Calculated properties

- monoclinic SrCoS₂O₈ (C2/m, monoclinic), same cell size and shape as BaCoS₂O₈: PBEsol+DMFT largest local d moment surviving at long times in the paramagnet 2.915 μB, maximum short-time (τ = 0) d-shell moment 2.931 μB
- monoclinic CuBi₂CrO₆ (C2/m, monoclinic): PBEsol+DMFT largest local d moment surviving at long times in the paramagnet 2.073 μB, maximum short-time (τ = 0) d-shell moment 2.447 μB
- hexagonal Mn₂Ge (P6₃/mmc, hexagonal), (0001) biaxial strain, ε = -0.5%: PBEsol+DMFT largest local d moment surviving at long times in the paramagnet 3.222 μB, maximum short-time (τ = 0) d-shell moment 3.447 μB
- trigonal TiWVC₃ (P3m1, trigonal): PBEsol+DMFT largest local d moment surviving at long times in the paramagnet 0.191 μB, maximum short-time (τ = 0) d-shell moment 1.747 μB, m*/m_band 1.127
- tetragonal SrNi₂Si₂N (I4/mmm, tetragonal), +2% axial strain in the [100] direction: PBEsol+DMFT largest local d moment surviving at long times in the paramagnet 0.054 μB, maximum short-time (τ = 0) d-shell moment 0.974 μB, m*/m_band 1.168
- HfVPtS6 (P3m1), on the lattice of HfNbPtS6: PBEsol+DMFT largest local d moment surviving at long times in the paramagnet 0.945 μB, maximum short-time (τ = 0) d-shell moment 1.913 μB, m*/m_band 1.845
- CuNbVO6 (P1): PBEsol+DMFT largest local d moment surviving at long times in the paramagnet 0.788 μB, maximum short-time (τ = 0) d-shell moment 1.450 μB
- trigonal V₂S₃Te (P3m1, trigonal), same cell size and shape as Ge₂S₃Te: PBEsol+DMFT largest local d moment surviving at long times in the paramagnet 0.936 μB, maximum short-time (τ = 0) d-shell moment 2.040 μB, m*/m_band 1.827
- Cu2MnZrTe4 (Fmm2): PBEsol+DMFT largest local d moment surviving at long times in the paramagnet 4.762 μB, maximum short-time (τ = 0) d-shell moment 4.789 μB
- monoclinic VB₄ (C2/m, monoclinic): PBEsol+DMFT largest local d moment surviving at long times in the paramagnet 0.192 μB, maximum short-time (τ = 0) d-shell moment 1.758 μB, m*/m_band 1.210
- Mn4Zn3GaGe4 (Amm2): PBEsol+DMFT largest local d moment surviving at long times in the paramagnet 2.396 μB, maximum short-time (τ = 0) d-shell moment 2.863 μB
- orthorhombic Pt₂PdAl (Fmmm, orthorhombic): PBEsol+DMFT largest local d moment surviving at long times in the paramagnet 0.035 μB, maximum short-time (τ = 0) d-shell moment 0.757 μB, m*/m_band 1.020
- tetragonal LaCo₂Ge₂ (I4/mmm, tetragonal): PBEsol+DMFT largest local d moment surviving at long times in the paramagnet 0.284 μB, maximum short-time (τ = 0) d-shell moment 1.440 μB, m*/m_band 1.415
- Nb3C2 (R3m): PBEsol+DMFT largest local d moment surviving at long times in the paramagnet 0.078 μB, maximum short-time (τ = 0) d-shell moment 1.692 μB, m*/m_band 1.072
- B2 CoGa (Pm-3m), at 9 GPa: PBEsol+DMFT largest local d moment surviving at long times in the paramagnet 0.189 μB, maximum short-time (τ = 0) d-shell moment 1.349 μB, m*/m_band 1.440
- cubic FeNi₂Ge (Fm3̄m, cubic): PBEsol+DMFT largest local d moment surviving at long times in the paramagnet 2.477 μB, maximum short-time (τ = 0) d-shell moment 2.678 μB